Calculated properties

Compound & System & Functional & Remark & Result \\
\hline
gaseous GeCl3(NSi2H6)⁺ & doublet, cation of: trichloro(disilylamino)germane & ωB97X-D3(BJ) & - & ZPE 1.663 eV \\
gaseous Ge(NH2)3⁻ & singlet, anion of: triamidogermanium & ωB97X-D3(BJ) & - & ZPE 2.066 eV \\
gaseous ZrF4(SMe2)⁺ & doublet, in loosely held pieces, cation of: (dimethyl sulfide)tetrafluorozirconium & ωB97X-D3(BJ) & - & ZPE 2.287 eV \\
gaseous ReO3H⁻ & doublet, anion of: hydridotrioxorhenium & ωB97X-D3(BJ) & - & ZPE 0.413 eV; min. harmonic vib. freq. 190 cm⁻¹; harmonic wavenumber of the highest-frequency mode 2123 cm⁻¹ \\
gaseous Ru(CO)4(SMe2)⁺ & doublet, cation of: tetracarbonyl(dimethyl sulfide)ruthenium & ωB97X-D3(BJ) & - & ZPE 3.054 eV \\
gaseous MoCl5(NHMe2)⁻ & triplet, anion of: pentachloro(dimethylamine)molybdenum & ωB97X-D3(BJ) & - & ZPE 2.812 eV \\
gaseous WCl5(NCO) & name: pentachloro(isocyanato)tungsten & ωB97X-D3(BJ) & - & ZPE 0.560 eV \\
gaseous Hf(NMe2)2(OMe)⁻ & singlet, anion of: bis(dimethylamido)(methoxo)hafnium & ωB97X-D3(BJ) & - & ZPE 5.504 eV \\
gaseous SnCl4(NHMe2) & name: tetrachloro(dimethylamine)tin & ωB97X-D3(BJ) & - & ZPE 2.776 eV \\
gaseous Mo(PF3)⁻ & quartet, anion of: (trifluorophosphine)molybdenum & ωB97X-D3(BJ) & a ground state's spin is unsure & ZPE 0.245 eV; min. harmonic vib. freq. 106 cm⁻¹; harmonic wavenumber of the highest-frequency mode 813 cm⁻¹ \\
gaseous Si(iBu)Cl3 & name: trichloro(isobutyl)silane & ωB97X-D3(BJ) & - & ZPE 3.517 eV \\
gaseous AlH(NEtMe2)⁺ & doublet, cation of: (ethyldimethylamine)hydridoaluminium & ωB97X-D3(BJ) & - & ZPE 4.321 eV \\